Relaxed structures from a DFT study of these cases, among others:
- the reaction 1/2 F2(g) → F(surface) on initially bare diamond(100), with symmetric dimers (2×1), after adsorbing 2.0 F per nm²
- the reaction F(g) → F(surface) on initially bare diamond(100), with symmetric dimers (2×1), after adsorbing 2.0 F per nm²
- the reaction HF(g) → F(surface) + 1/2 H2(g) on initially bare diamond(100), with symmetric dimers (2×1), after adsorbing 2.0 F per nm²
- the removal of one surface atom as CF(g) on initially bare diamond(100), with symmetric dimers (2×1), after adsorbing 2.0 F per nm²
- the removal of one surface atom as CF2(g) on initially bare diamond(100), with symmetric dimers (2×1), after adsorbing 2.0 F per nm²
- the removal of one surface atom as C(g) on bare diamond(100), with symmetric dimers (2×1)
- the reaction 1/2 F2(g) → F(surface) on initially bare diamond(100), with symmetric dimers (2×1), after adsorbing 4.0 F per nm²
- the reaction F(g) → F(surface) on initially bare diamond(100), with symmetric dimers (2×1), after adsorbing 4.0 F per nm²

They can include metastable forms and reference structures, such as a clean host or a free molecule. Learned potentials proposed many of the starting structures, and made any amorphous part.

The surface at one coverage (C128F2H16), relaxed in r2SCAN+rVV10 with the first 64 atoms held:
146
Lattice="10.0616 0 0 0 10.0616 0 0 0 27" pbc="T T F"
H 0.001 0.067 2
H 2.516 0.067 2
H 5.032 0.066 2
H 7.547 0.067 2
H 0.001 2.549 2.038
H 2.516 2.549 2.038
H 5.032 2.549 2.038
H 7.547 2.549 2.038
H 0 5.096 2.001
H 2.516 5.096 2.001
H 5.031 5.096 2.001
H 7.546 5.096 2.001
H 0 7.579 2.038
H 2.516 7.579 2.038
H 5.031 7.579 2.038
H 7.546 7.579 2.038
C 0.001 0.481 3.013
C 2.516 0.481 3.013
C 5.032 0.481 3.013
C 7.547 0.481 3.013
C 0.001 2.103 3.038
C 2.516 2.103 3.038
C 5.032 2.103 3.038
C 7.547 2.103 3.038
C 0.001 5.511 3.013
C 2.516 5.511 3.014
C 5.031 5.511 3.014
C 7.547 5.511 3.014
C 0 7.133 3.038
C 2.516 7.133 3.038
C 5.031 7.133 3.038
C 7.547 7.133 3.038
C 1.258 0.115 3.818
C 3.774 0.115 3.818
C 6.289 0.115 3.818
C 8.805 0.115 3.818
C 1.258 5.146 3.818
C 3.774 5.146 3.818
C 6.289 5.146 3.818
C 8.804 5.146 3.818
C 1.258 2.451 3.853
C 3.774 2.451 3.853
C 6.289 2.451 3.853
C 8.805 2.451 3.853
C 1.258 7.481 3.852
C 3.774 7.481 3.853
C 6.289 7.481 3.853
C 8.804 7.481 3.853
C 1.258 3.819 4.641
C 3.774 3.819 4.641
C 6.289 3.819 4.641
C 8.804 3.819 4.641
C 1.258 8.85 4.641
C 3.774 8.85 4.641
C 6.289 8.85 4.641
C 8.804 8.85 4.641
C 1.258 1.255 4.829
C 3.774 1.255 4.829
C 6.289 1.255 4.829
C 8.805 1.255 4.829
C 1.258 6.286 4.829
C 3.774 6.286 4.83
C 6.289 6.286 4.83
C 8.804 6.286 4.83
C 2.516 3.82 5.566
C 5.034 3.819 5.571
C 7.547 3.82 5.563
C 10.059 3.819 5.571
C 0.001 8.851 5.564
C 2.516 8.851 5.566
C 5.031 8.851 5.564
C 7.547 8.85 5.563
C 2.516 1.258 5.681
C 5.034 1.259 5.685
C 7.547 1.258 5.678
C 10.06 1.259 5.685
C 0.001 6.289 5.68
C 2.516 6.288 5.681
C 5.031 6.289 5.68
C 7.547 6.29 5.678
C 2.516 2.564 6.441
C 7.547 2.563 6.436
C 0.001 7.595 6.439
C 2.516 7.595 6.44
C 5.031 7.595 6.439
C 7.547 7.595 6.439
C 5.041 2.562 6.454
C 10.053 2.562 6.454
C 0.001 0.012 6.595
C 2.516 0.014 6.599
C 5.031 0.012 6.595
C 7.547 0.011 6.59
C 0.001 5.046 6.596
C 2.516 5.044 6.599
C 5.031 5.046 6.596
C 7.547 5.047 6.591
C 1.257 2.566 7.282
C 3.775 2.566 7.282
C 6.317 2.565 7.297
C 8.776 2.565 7.296
C 1.258 7.597 7.278
C 3.773 7.597 7.278
C 6.288 7.597 7.276
C 8.805 7.597 7.276
C 1.257 0.013 7.539
C 3.775 0.013 7.539
C 6.29 0.011 7.528
C 8.804 0.011 7.528
C 1.257 5.045 7.539
C 3.775 5.045 7.539
C 6.289 5.047 7.528
C 8.804 5.047 7.528
C 1.256 1.374 8.328
C 3.776 1.374 8.328
C 6.302 1.371 8.31
C 8.791 1.371 8.31
C 6.302 3.715 8.335
C 8.791 3.715 8.335
C 1.258 6.405 8.326
C 3.774 6.406 8.326
C 6.289 6.406 8.323
C 8.804 6.406 8.323
C 6.289 8.742 8.347
C 8.804 8.742 8.347
C 1.256 3.711 8.352
C 3.776 3.711 8.352
C 1.258 8.742 8.35
C 3.774 8.742 8.35
C 2.516 1.838 9.018
C 5.043 1.843 9.003
C 10.051 1.843 9.003
C 2.516 3.235 9.034
C 5.043 3.231 9.018
C 10.051 3.231 9.018
C 0 6.869 9.013
C 2.516 6.87 9.014
C 5.032 6.869 9.013
C 7.547 6.871 9.01
C 0 8.266 9.028
C 2.516 8.266 9.029
C 5.032 8.266 9.028
C 7.547 8.265 9.025
C 7.547 1.725 9.116
C 7.547 3.349 9.134
F 7.547 1.189 10.371
F 7.547 3.857 10.4

The surface at one coverage (C128F4H16), relaxed in r2SCAN+rVV10 with the first 64 atoms held:
148
Lattice="10.0616 0 0 0 10.0616 0 0 0 27" pbc="T T F"
H 0.001 0.067 2
H 2.516 0.067 2
H 5.032 0.066 2
H 7.547 0.067 2
H 0.001 2.549 2.038
H 2.516 2.549 2.038
H 5.032 2.549 2.038
H 7.547 2.549 2.038
H 0 5.096 2.001
H 2.516 5.096 2.001
H 5.031 5.096 2.001
H 7.546 5.096 2.001
H 0 7.579 2.038
H 2.516 7.579 2.038
H 5.031 7.579 2.038
H 7.546 7.579 2.038
C 0.001 0.481 3.013
C 2.516 0.481 3.013
C 5.032 0.481 3.013
C 7.547 0.481 3.013
C 0.001 2.103 3.038
C 2.516 2.103 3.038
C 5.032 2.103 3.038
C 7.547 2.103 3.038
C 0.001 5.511 3.013
C 2.516 5.511 3.014
C 5.031 5.511 3.014
C 7.547 5.511 3.014
C 0 7.133 3.038
C 2.516 7.133 3.038
C 5.031 7.133 3.038
C 7.547 7.133 3.038
C 1.258 0.115 3.818
C 3.774 0.115 3.818
C 6.289 0.115 3.818
C 8.805 0.115 3.818
C 1.258 5.146 3.818
C 3.774 5.146 3.818
C 6.289 5.146 3.818
C 8.804 5.146 3.818
C 1.258 2.451 3.853
C 3.774 2.451 3.853
C 6.289 2.451 3.853
C 8.805 2.451 3.853
C 1.258 7.481 3.852
C 3.774 7.481 3.853
C 6.289 7.481 3.853
C 8.804 7.481 3.853
C 1.258 3.819 4.641
C 3.774 3.819 4.641
C 6.289 3.819 4.641
C 8.804 3.819 4.641
C 1.258 8.85 4.641
C 3.774 8.85 4.641
C 6.289 8.85 4.641
C 8.804 8.85 4.641
C 1.258 1.255 4.829
C 3.774 1.255 4.829
C 6.289 1.255 4.829
C 8.805 1.255 4.829
C 1.258 6.286 4.829
C 3.774 6.286 4.83
C 6.289 6.286 4.83
C 8.804 6.286 4.83
C 2.516 3.819 5.563
C 5.035 3.818 5.569
C 7.547 3.82 5.563
C 10.058 3.818 5.569
C 0.004 8.849 5.569
C 5.028 8.849 5.569
C 7.547 8.85 5.563
C 2.516 8.851 5.563
C 2.516 1.259 5.679
C 5.034 1.26 5.683
C 7.547 1.257 5.678
C 10.059 1.26 5.683
C 0.003 6.29 5.683
C 2.516 6.288 5.678
C 5.028 6.29 5.684
C 7.547 6.29 5.679
C 2.516 2.564 6.439
C 7.547 2.563 6.435
C 2.516 7.594 6.435
C 7.547 7.595 6.439
C 5.041 2.562 6.453
C 10.052 2.562 6.453
C 0.011 7.593 6.453
C 5.021 7.593 6.453
C 0.001 0.013 6.593
C 2.516 0.017 6.591
C 5.031 0.013 6.593
C 7.547 0.01 6.591
C 0 5.044 6.593
C 2.516 5.041 6.591
C 5.032 5.044 6.593
C 7.547 5.048 6.592
C 1.257 2.566 7.28
C 3.775 2.565 7.28
C 6.317 2.565 7.296
C 8.776 2.565 7.296
C 1.286 7.596 7.296
C 3.745 7.596 7.296
C 6.287 7.596 7.28
C 8.806 7.596 7.28
C 1.258 0.016 7.529
C 3.774 0.016 7.529
C 6.289 0.011 7.528
C 8.805 0.011 7.528
C 1.258 5.042 7.529
C 3.774 5.042 7.529
C 6.288 5.047 7.529
C 8.805 5.047 7.529
C 1.256 1.374 8.325
C 3.776 1.374 8.325
C 6.302 1.371 8.31
C 8.791 1.371 8.31
C 1.256 3.711 8.349
C 3.776 3.711 8.349
C 6.302 3.715 8.335
C 8.792 3.715 8.335
C 1.271 6.402 8.31
C 3.761 6.402 8.31
C 6.287 6.405 8.325
C 8.807 6.405 8.325
C 1.271 8.746 8.335
C 3.761 8.746 8.335
C 6.287 8.742 8.349
C 8.807 8.742 8.349
C 2.516 1.839 9.014
C 5.042 1.843 9.001
C 10.051 1.843 9.001
C 2.516 3.234 9.03
C 5.042 3.231 9.017
C 10.051 3.231 9.017
C 0.011 6.874 9.001
C 5.02 6.874 9.001
C 7.547 6.87 9.014
C 0.011 8.262 9.017
C 5.02 8.262 9.017
C 7.547 8.265 9.029
C 7.547 1.724 9.116
C 7.547 3.349 9.134
C 2.516 6.755 9.116
C 2.516 8.38 9.134
F 7.547 1.188 10.37
F 7.547 3.857 10.399
F 2.516 6.219 10.37
F 2.516 8.888 10.399

The surface at one coverage (C128F8H16), relaxed in r2SCAN+rVV10 with the first 64 atoms held:
152
Lattice="10.0616 0 0 0 10.0616 0 0 0 27" pbc="T T F"
H 0.001 0.067 2
H 2.516 0.067 2
H 5.032 0.066 2
H 7.547 0.067 2
H 0.001 2.549 2.038
H 2.516 2.549 2.038
H 5.032 2.549 2.038
H 7.547 2.549 2.038
H 0 5.096 2.001
H 2.516 5.096 2.001
H 5.031 5.096 2.001
H 7.546 5.096 2.001
H 0 7.579 2.038
H 2.516 7.579 2.038
H 5.031 7.579 2.038
H 7.546 7.579 2.038
C 0.001 0.481 3.013
C 2.516 0.481 3.013
C 5.032 0.481 3.013
C 7.547 0.481 3.013
C 0.001 2.103 3.038
C 2.516 2.103 3.038
C 5.032 2.103 3.038
C 7.547 2.103 3.038
C 0.001 5.511 3.013
C 2.516 5.511 3.014
C 5.031 5.511 3.014
C 7.547 5.511 3.014
C 0 7.133 3.038
C 2.516 7.133 3.038
C 5.031 7.133 3.038
C 7.547 7.133 3.038
C 1.258 0.115 3.818
C 3.774 0.115 3.818
C 6.289 0.115 3.818
C 8.805 0.115 3.818
C 1.258 5.146 3.818
C 3.774 5.146 3.818
C 6.289 5.146 3.818
C 8.804 5.146 3.818
C 1.258 2.451 3.853
C 3.774 2.451 3.853
C 6.289 2.451 3.853
C 8.805 2.451 3.853
C 1.258 7.481 3.852
C 3.774 7.481 3.853
C 6.289 7.481 3.853
C 8.804 7.481 3.853
C 1.258 3.819 4.641
C 3.774 3.819 4.641
C 6.289 3.819 4.641
C 8.804 3.819 4.641
C 1.258 8.85 4.641
C 3.774 8.85 4.641
C 6.289 8.85 4.641
C 8.804 8.85 4.641
C 1.258 1.255 4.829
C 3.774 1.255 4.829
C 6.289 1.255 4.829
C 8.805 1.255 4.829
C 1.258 6.286 4.829
C 3.774 6.286 4.83
C 6.289 6.286 4.83
C 8.804 6.286 4.83
C 0.001 3.816 5.573
C 2.516 3.82 5.561
C 5.031 3.816 5.573
C 7.547 3.819 5.561
C 2.516 8.847 5.572
C 7.547 8.847 5.572
C 0.001 8.85 5.56
C 5.031 8.85 5.56
C 0.001 1.262 5.686
C 2.516 1.258 5.676
C 5.031 1.262 5.686
C 7.547 1.258 5.676
C 0 6.289 5.676
C 2.516 6.292 5.686
C 5.031 6.289 5.676
C 7.547 6.292 5.686
C 2.516 2.563 6.434
C 7.547 2.563 6.434
C 0.001 7.594 6.433
C 5.031 7.594 6.433
C 0.001 2.561 6.465
C 5.031 2.561 6.465
C 2.516 7.592 6.465
C 7.547 7.592 6.465
C 0.001 0.012 6.586
C 2.516 0.013 6.586
C 5.031 0.012 6.586
C 7.547 0.013 6.586
C 0.001 5.044 6.587
C 2.516 5.043 6.586
C 5.031 5.044 6.587
C 7.547 5.043 6.586
C 1.286 2.564 7.297
C 3.746 2.564 7.297
C 6.317 2.564 7.297
C 8.777 2.564 7.297
C 1.23 7.595 7.297
C 3.801 7.595 7.297
C 6.261 7.595 7.297
C 8.832 7.595 7.297
C 1.259 0.013 7.519
C 3.773 0.013 7.519
C 6.289 0.013 7.519
C 8.804 0.013 7.519
C 1.258 5.044 7.519
C 3.774 5.044 7.519
C 6.289 5.044 7.519
C 8.805 5.044 7.519
C 1.269 1.371 8.309
C 3.763 1.371 8.31
C 6.3 1.371 8.31
C 8.794 1.371 8.31
C 1.269 3.714 8.335
C 3.763 3.714 8.335
C 6.3 3.714 8.335
C 8.794 3.714 8.335
C 1.247 6.402 8.31
C 3.784 6.402 8.31
C 6.278 6.402 8.31
C 8.815 6.402 8.31
C 1.248 8.745 8.335
C 3.784 8.745 8.335
C 6.278 8.745 8.335
C 8.815 8.745 8.335
C 0.001 1.848 8.987
C 5.031 1.848 8.987
C 0.001 3.225 9.002
C 5.031 3.225 9.002
C 2.516 6.879 8.987
C 7.547 6.879 8.987
C 2.516 8.256 9.002
C 7.547 8.256 9.002
C 2.516 1.722 9.121
C 7.547 1.722 9.121
C 2.516 3.35 9.139
C 7.547 3.35 9.139
C 0.001 6.753 9.121
C 5.031 6.753 9.121
C 0.001 8.381 9.139
C 5.031 8.381 9.139
F 2.516 1.186 10.37
F 7.547 1.186 10.37
F 2.516 3.857 10.399
F 7.547 3.857 10.399
F 0.001 6.217 10.37
F 5.031 6.217 10.37
F 0.001 8.889 10.399
F 5.031 8.889 10.399

The surface at one coverage (C128F12H16), relaxed in r2SCAN+rVV10 with the first 64 atoms held:
156
Lattice="10.0616 0 0 0 10.0616 0 0 0 27" pbc="T T F"
H 0.001 0.067 2
H 2.516 0.067 2
H 5.032 0.066 2
H 7.547 0.067 2
H 0.001 2.549 2.038
H 2.516 2.549 2.038
H 5.032 2.549 2.038
H 7.547 2.549 2.038
H 0 5.096 2.001
H 2.516 5.096 2.001
H 5.031 5.096 2.001
H 7.546 5.096 2.001
H 0 7.579 2.038
H 2.516 7.579 2.038
H 5.031 7.579 2.038
H 7.546 7.579 2.038
C 0.001 0.481 3.013
C 2.516 0.481 3.013
C 5.032 0.481 3.013
C 7.547 0.481 3.013
C 0.001 2.103 3.038
C 2.516 2.103 3.038
C 5.032 2.103 3.038
C 7.547 2.103 3.038
C 0.001 5.511 3.013
C 2.516 5.511 3.014
C 5.031 5.511 3.014
C 7.547 5.511 3.014
C 0 7.133 3.038
C 2.516 7.133 3.038
C 5.031 7.133 3.038
C 7.547 7.133 3.038
C 1.258 0.115 3.818
C 3.774 0.115 3.818
C 6.289 0.115 3.818
C 8.805 0.115 3.818
C 1.258 5.146 3.818
C 3.774 5.146 3.818
C 6.289 5.146 3.818
C 8.804 5.146 3.818
C 1.258 2.451 3.853
C 3.774 2.451 3.853
C 6.289 2.451 3.853
C 8.805 2.451 3.853
C 1.258 7.481 3.852
C 3.774 7.481 3.853
C 6.289 7.481 3.853
C 8.804 7.481 3.853
C 1.258 3.819 4.641
C 3.774 3.819 4.641
C 6.289 3.819 4.641
C 8.804 3.819 4.641
C 1.258 8.85 4.641
C 3.774 8.85 4.641
C 6.289 8.85 4.641
C 8.804 8.85 4.641
C 1.258 1.255 4.829
C 3.774 1.255 4.829
C 6.289 1.255 4.829
C 8.805 1.255 4.829
C 1.258 6.286 4.829
C 3.774 6.286 4.83
C 6.289 6.286 4.83
C 8.804 6.286 4.83
C 2.515 3.816 5.568
C 5.036 3.817 5.564
C 7.547 3.816 5.572
C 10.058 3.818 5.565
C 0.001 8.847 5.567
C 2.52 8.849 5.564
C 5.031 8.847 5.572
C 7.542 8.848 5.563
C 2.516 1.261 5.681
C 5.035 1.26 5.678
C 7.547 1.262 5.685
C 10.059 1.26 5.678
C 0.001 6.292 5.681
C 2.519 6.29 5.679
C 5.031 6.293 5.685
C 7.543 6.291 5.678
C 5.043 2.561 6.447
C 10.05 2.561 6.448
C 2.528 7.592 6.447
C 7.535 7.592 6.447
C 2.515 2.561 6.457
C 7.547 2.559 6.47
C 0.001 7.591 6.457
C 5.031 7.59 6.47
C 0.001 0.011 6.58
C 2.516 0.013 6.58
C 5.031 0.012 6.579
C 7.546 0.011 6.578
C 0 5.043 6.58
C 2.516 5.042 6.58
C 5.032 5.041 6.579
C 7.547 5.043 6.579
C 1.23 2.563 7.292
C 3.8 2.563 7.29
C 6.288 2.562 7.323
C 8.806 2.562 7.324
C 1.286 7.594 7.291
C 3.772 7.593 7.324
C 6.29 7.593 7.323
C 8.778 7.594 7.29
C 1.258 0.012 7.511
C 3.772 0.015 7.507
C 6.289 0.012 7.504
C 8.806 0.009 7.507
C 1.258 5.043 7.511
C 3.772 5.04 7.507
C 6.289 5.043 7.504
C 8.806 5.046 7.507
C 1.247 1.371 8.297
C 3.782 1.371 8.296
C 6.288 1.361 8.303
C 8.806 1.361 8.304
C 1.247 3.713 8.322
C 3.782 3.713 8.322
C 6.288 3.723 8.33
C 8.805 3.724 8.33
C 1.269 6.402 8.297
C 3.772 6.392 8.304
C 6.29 6.392 8.303
C 8.796 6.402 8.296
C 1.269 8.744 8.322
C 8.796 8.744 8.322
C 3.773 8.754 8.33
C 6.29 8.754 8.33
C 2.515 1.846 8.98
C 2.515 3.226 8.995
C 0.001 6.877 8.98
C 0.001 8.257 8.995
C 0.003 1.719 9.114
C 5.027 1.727 9.109
C 7.546 1.725 9.107
C 5.027 3.343 9.129
C 7.546 3.345 9.127
C 0.003 3.353 9.132
C 2.513 6.75 9.114
C 5.032 6.756 9.107
C 7.551 6.758 9.109
C 2.513 8.384 9.132
C 5.032 8.376 9.127
C 7.551 8.374 9.129
F 0.052 1.182 10.359
F 4.975 1.25 10.372
F 7.544 1.257 10.373
F 4.974 3.784 10.404
F 7.544 3.777 10.406
F 0.053 3.861 10.389
F 2.464 6.213 10.359
F 5.034 6.288 10.373
F 7.603 6.281 10.372
F 5.034 8.808 10.405
F 7.604 8.815 10.404
F 2.463 8.892 10.388

The surface at one coverage (C128F16H16), relaxed in r2SCAN+rVV10 with the first 64 atoms held:
160
Lattice="10.0616 0 0 0 10.0616 0 0 0 27" pbc="T T F"
H 0.001 0.067 2
H 2.516 0.067 2
H 5.032 0.066 2
H 7.547 0.067 2
H 0.001 2.549 2.038
H 2.516 2.549 2.038
H 5.032 2.549 2.038
H 7.547 2.549 2.038
H 0 5.096 2.001
H 2.516 5.096 2.001
H 5.031 5.096 2.001
H 7.546 5.096 2.001
H 0 7.579 2.038
H 2.516 7.579 2.038
H 5.031 7.579 2.038
H 7.546 7.579 2.038
C 0.001 0.481 3.013
C 2.516 0.481 3.013
C 5.032 0.481 3.013
C 7.547 0.481 3.013
C 0.001 2.103 3.038
C 2.516 2.103 3.038
C 5.032 2.103 3.038
C 7.547 2.103 3.038
C 0.001 5.511 3.013
C 2.516 5.511 3.014
C 5.031 5.511 3.014
C 7.547 5.511 3.014
C 0 7.133 3.038
C 2.516 7.133 3.038
C 5.031 7.133 3.038
C 7.547 7.133 3.038
C 1.258 0.115 3.818
C 3.774 0.115 3.818
C 6.289 0.115 3.818
C 8.805 0.115 3.818
C 1.258 5.146 3.818
C 3.774 5.146 3.818
C 6.289 5.146 3.818
C 8.804 5.146 3.818
C 1.258 2.451 3.853
C 3.774 2.451 3.853
C 6.289 2.451 3.853
C 8.805 2.451 3.853
C 1.258 7.481 3.852
C 3.774 7.481 3.853
C 6.289 7.481 3.853
C 8.804 7.481 3.853
C 1.258 3.819 4.641
C 3.774 3.819 4.641
C 6.289 3.819 4.641
C 8.804 3.819 4.641
C 1.258 8.85 4.641
C 3.774 8.85 4.641
C 6.289 8.85 4.641
C 8.804 8.85 4.641
C 1.258 1.255 4.829
C 3.774 1.255 4.829
C 6.289 1.255 4.829
C 8.805 1.255 4.829
C 1.258 6.286 4.829
C 3.774 6.286 4.83
C 6.289 6.286 4.83
C 8.804 6.286 4.83
C 0.001 3.815 5.567
C 2.516 3.815 5.567
C 5.031 3.815 5.567
C 7.547 3.815 5.567
C 0.001 8.846 5.567
C 2.516 8.846 5.567
C 5.031 8.846 5.567
C 7.547 8.846 5.567
C 0.001 1.261 5.68
C 2.516 1.261 5.68
C 5.031 1.261 5.68
C 7.547 1.261 5.68
C 0.001 6.292 5.681
C 2.516 6.292 5.681
C 5.031 6.292 5.681
C 7.547 6.292 5.681
C 0.001 2.559 6.461
C 2.516 2.559 6.461
C 5.031 2.559 6.461
C 7.547 2.559 6.461
C 0.001 7.59 6.461
C 2.516 7.59 6.461
C 5.031 7.59 6.461
C 7.547 7.59 6.461
C 0.001 0.011 6.572
C 2.516 0.011 6.572
C 5.031 0.011 6.572
C 7.547 0.011 6.572
C 0.001 5.042 6.573
C 2.516 5.042 6.573
C 5.031 5.042 6.573
C 7.547 5.042 6.573
C 1.258 2.562 7.317
C 3.774 2.562 7.317
C 6.289 2.562 7.317
C 8.805 2.562 7.317
C 1.258 7.593 7.317
C 3.774 7.593 7.317
C 6.289 7.593 7.317
C 8.804 7.593 7.317
C 1.258 0.011 7.496
C 3.774 0.011 7.496
C 6.289 0.011 7.496
C 8.805 0.011 7.496
C 1.258 5.042 7.496
C 3.774 5.042 7.496
C 6.289 5.042 7.496
C 8.804 5.042 7.496
C 1.258 1.361 8.291
C 3.774 1.361 8.291
C 6.289 1.361 8.291
C 8.805 1.361 8.291
C 1.258 3.722 8.318
C 3.774 3.722 8.318
C 6.289 3.722 8.318
C 8.805 3.722 8.318
C 1.258 6.392 8.291
C 3.774 6.392 8.291
C 6.289 6.392 8.291
C 8.805 6.392 8.291
C 1.258 8.753 8.318
C 3.774 8.753 8.318
C 6.289 8.753 8.318
C 8.805 8.753 8.318
C 0.001 1.724 9.101
C 2.516 1.724 9.101
C 5.031 1.724 9.101
C 7.547 1.724 9.101
C 0.001 3.345 9.12
C 2.516 3.345 9.12
C 5.031 3.345 9.12
C 7.547 3.345 9.12
C 0.001 6.755 9.1
C 2.516 6.755 9.1
C 5.031 6.755 9.101
C 7.547 6.755 9.101
C 0.001 8.376 9.12
C 2.516 8.376 9.12
C 5.031 8.376 9.12
C 7.547 8.376 9.12
F 0.001 1.252 10.363
F 2.516 1.252 10.363
F 5.031 1.252 10.363
F 7.547 1.252 10.363
F 0.001 3.781 10.395
F 2.516 3.781 10.395
F 5.031 3.781 10.395
F 7.547 3.781 10.395
F 0.001 6.283 10.363
F 2.516 6.283 10.363
F 5.031 6.283 10.363
F 7.547 6.283 10.363
F 0.001 8.812 10.395
F 2.516 8.812 10.395
F 5.031 8.813 10.395
F 7.547 8.812 10.395

The surface at one coverage (C128F20H16), relaxed in r2SCAN+rVV10 with the first 64 atoms held:
164
Lattice="10.0616 0 0 0 10.0616 0 0 0 27" pbc="T T F"
H 0.001 0.067 2
H 2.516 0.067 2
H 5.032 0.066 2
H 7.547 0.067 2
H 0.001 2.549 2.038
H 2.516 2.549 2.038
H 5.032 2.549 2.038
H 7.547 2.549 2.038
H 0 5.096 2.001
H 2.516 5.096 2.001
H 5.031 5.096 2.001
H 7.546 5.096 2.001
H 0 7.579 2.038
H 2.516 7.579 2.038
H 5.031 7.579 2.038
H 7.546 7.579 2.038
C 0.001 0.481 3.013
C 2.516 0.481 3.013
C 5.032 0.481 3.013
C 7.547 0.481 3.013
C 0.001 2.103 3.038
C 2.516 2.103 3.038
C 5.032 2.103 3.038
C 7.547 2.103 3.038
C 0.001 5.511 3.013
C 2.516 5.511 3.014
C 5.031 5.511 3.014
C 7.547 5.511 3.014
C 0 7.133 3.038
C 2.516 7.133 3.038
C 5.031 7.133 3.038
C 7.547 7.133 3.038
C 1.258 0.115 3.818
C 3.774 0.115 3.818
C 6.289 0.115 3.818
C 8.805 0.115 3.818
C 1.258 5.146 3.818
C 3.774 5.146 3.818
C 6.289 5.146 3.818
C 8.804 5.146 3.818
C 1.258 2.451 3.853
C 3.774 2.451 3.853
C 6.289 2.451 3.853
C 8.805 2.451 3.853
C 1.258 7.481 3.852
C 3.774 7.481 3.853
C 6.289 7.481 3.853
C 8.804 7.481 3.853
C 1.258 3.819 4.641
C 3.774 3.819 4.641
C 6.289 3.819 4.641
C 8.804 3.819 4.641
C 1.258 8.85 4.641
C 3.774 8.85 4.641
C 6.289 8.85 4.641
C 8.804 8.85 4.641
C 1.258 1.255 4.829
C 3.774 1.255 4.829
C 6.289 1.255 4.829
C 8.805 1.255 4.829
C 1.258 6.286 4.829
C 3.774 6.286 4.83
C 6.289 6.286 4.83
C 8.804 6.286 4.83
C 0.003 3.815 5.574
C 2.517 3.814 5.573
C 5.032 3.815 5.562
C 7.546 3.81 5.564
C 0.003 8.846 5.574
C 2.517 8.845 5.573
C 5.032 8.846 5.561
C 7.546 8.841 5.563
C 0.005 1.262 5.689
C 2.514 1.266 5.685
C 5.026 1.264 5.677
C 7.548 1.26 5.672
C 0.005 6.293 5.689
C 2.514 6.297 5.686
C 5.026 6.294 5.678
C 7.548 6.291 5.673
C 7.556 0.008 6.547
C 7.542 2.548 6.458
C 0.004 2.563 6.475
C 2.522 2.562 6.479
C 5.029 2.564 6.459
C 7.556 5.039 6.547
C 0.004 7.594 6.475
C 2.522 7.593 6.479
C 5.029 7.595 6.459
C 7.542 7.579 6.458
C 0.003 0.006 6.584
C 2.507 0.009 6.565
C 5.029 0.006 6.552
C 0.003 5.037 6.584
C 2.507 5.04 6.565
C 5.029 5.037 6.553
C 1.269 2.57 7.347
C 6.253 2.558 7.332
C 8.793 2.558 7.319
C 1.269 7.601 7.347
C 6.253 7.589 7.332
C 8.793 7.588 7.318
C 3.815 2.582 7.355
C 3.815 7.613 7.355
C 1.264 0.008 7.518
C 3.76 0.006 7.477
C 6.301 0 7.453
C 8.798 0.006 7.494
C 1.264 5.039 7.518
C 3.76 5.037 7.477
C 6.301 5.03 7.453
C 8.798 5.037 7.494
C 6.333 3.739 8.217
C 6.333 8.77 8.217
C 6.295 1.328 8.276
C 1.27 1.364 8.295
C 3.795 1.353 8.257
C 8.797 1.357 8.291
C 8.783 3.716 8.315
C 3.715 3.752 8.295
C 1.27 6.395 8.295
C 3.795 6.383 8.257
C 6.295 6.359 8.276
C 8.797 6.388 8.291
C 8.783 8.747 8.315
C 3.715 8.783 8.295
C 1.262 3.719 8.388
C 1.262 8.75 8.388
C 2.566 1.694 9.071
C 7.531 1.724 9.099
C 10.059 1.709 9.095
C 7.484 3.349 9.114
C 10.023 3.325 9.131
C 2.565 6.725 9.071
C 10.059 6.74 9.095
C 7.531 6.755 9.099
C 7.484 8.38 9.114
C 10.023 8.356 9.131
C 5.057 1.312 9.159
C 5.057 6.343 9.159
C 2.546 3.324 9.268
C 2.546 8.355 9.268
F 5.091 0.2 9.922
F 5.091 5.231 9.923
F 5.078 2.331 10.045
F 5.078 7.362 10.045
F 2.73 0.98 10.189
F 2.73 6.01 10.189
F 0.002 1.208 10.347
F 0.002 6.239 10.347
F 7.521 1.265 10.367
F 9.911 3.714 10.411
F 7.426 3.797 10.38
F 7.521 6.296 10.367
F 9.911 8.745 10.411
F 7.426 8.828 10.38
C 2.49 3.588 10.929
C 2.49 8.619 10.929
F 3.723 3.768 11.384
F 1.746 4.578 11.403
F 3.723 8.799 11.384
F 1.746 9.609 11.403
F 1.972 2.523 11.546
F 1.972 7.554 11.546
